DFT results

We ran r²SCAN on tetragonal CoF3O2Rb4 (P4/nmm, #129) and found that its density is 4.21 g/cm³, its energy above competing phases is 20 meV/atom and its cohesive energy is 3.88 eV/atom.
We ran HSE06 on CsAgBrCl2 (I4/mmm) and found that its calculated band gap is 0.00 eV.